1. ordered In₀.₈Ga₀.₂Sb(100) surface (No. 119), 4.6 Å film: r2SCAN+D3(BJ)-ATM (remark: doubtful: it includes the strain energy of another functional's geometry) surface energy 0.5 J/m2
2. Hg2AsI (R3m), (11-20) surface, 6.7 Å film: DFT (LDA) surface energy 0.2 J/m2
3. ilmenite lithium niobate(10-11) surface, 13.0 Å film: r2SCAN+D3(BJ) surface energy 1.1 J/m2
4. AgCu₃O₂(110) surface (No. 64), 4.4 Å film: DFT-PBEsol (remark: doubtful: the cells may differ in a second way, such as a distortion that only some of them made, so their differences needn't come from the stated change) surface energy 0.6 J/m2
5. rock-salt cadmium selenide(001) surface, 8.5 Å film: PET-OMat-S (machine-learned potential) surface energy 0.2 J/m2
6. beta-cobalt(111) surface, 16.0 Å film: SevenNet-l3i5 (machine-learned potential) surface energy 1.8 J/m2; vs experimental value: Co (Fm-3m): mean surface energy = 1.95 J/m² (solid at melting point)
7. aluminum(110) surface (No. 225), 8.5 Å film: WC surface energy 1.2 J/m2; vs experimental value: Al (Fm-3m): mean surface energy = 0.98 J/m² (solid-vapor surface)
8. CdHgTe2 (R3m), (11-20) surface, 9.2 Å film: DFT-PBE (remark: doubtful: it includes the strain energy of another functional's geometry) surface energy 0.1 J/m2
9. KH (Fm-3m), (001) surface, 16.8 Å film: PET-OMat-S+D3(BJ) (machine-learned potential) surface energy 0.2 J/m2
10. NaLiSe(110) surface (No. 216), 9.2 Å film: DFT (LDA) (remark: doubtful: it includes the strain energy of another functional's geometry) surface energy 0.4 J/m2
11. NiAs-type chromium antimonide(11-20) surface, 6.0 Å film: DFT (r2SCAN) (remark: doubtful: it includes the strain energy of another functional's geometry) surface energy 1.1 J/m2
12. ordered HfSi₀.₅Sn₀.₅(010) surface (No. 11), 3.9 Å film: PET-MAD-S 1.6 (machine-learned potential) surface energy 1.5 J/m2
13. PtAl(110) surface (No. 123), 9.0 Å film: MACE-MPA-0 (machine-learned potential) surface energy 0.8 J/m2
14. alpha-germanium telluride(11-20) surface (No. 160), 8.3 Å film: MACE-MPA-0 (machine-learned potential) surface energy 0.2 J/m2
15. FePtNi2 (Pmmm), (110) surface, 6.3 Å film: EAM (force field) surface energy 2.2 J/m2
16. alpha-gallium oxide(0001) surface, 6.8 Å film: PET-MAD-S 1.6 (machine-learned potential) surface energy 1.1 J/m2
17. h-TiAl₂(100) surface, 5.9 Å film: DFT (LDA) (remark: doubtful: it includes the strain energy of another functional's geometry) surface energy 2.0 J/m2
18. Zr2Ti3N5 (C2/m), (001) surface, 4.9 Å film: DFT-PBE (remark: doubtful: it includes the strain energy of another functional's geometry) surface energy 1.9 J/m2
19. NbAs (I41md), (110) surface, 3.6 Å film: DFT-PBE (remark: doubtful: it includes the strain energy of another functional's geometry) surface energy 1.7 J/m2
20. AlCu(100) surface (No. 12), 8.6 Å film: PET-OMat-S (machine-learned potential) surface energy 0.8 J/m2
21. Li5TlIn (R3m), (11-20) surface, 9.1 Å film: DFT (r2SCAN) (remark: doubtful: it includes the strain energy of another functional's geometry) surface energy 0.7 J/m2
22. TaWMo(100) surface (No. 42), 7.9 Å film: DFT (r2SCAN) (remark: doubtful: it includes the strain energy of another functional's geometry) surface energy 3.7 J/m2
23. ordered GaAs₀.₈Sb₀.₂(11-20) surface (No. 160), 6.2 Å film: DFT-PBE surface energy 0.5 J/m2
24. Pb2SnSe2Te (I4/mmm), (110) surface, 12.2 Å film: DFT-PBE (remark: doubtful: it includes the strain energy of another functional's geometry) surface energy 0.1 J/m2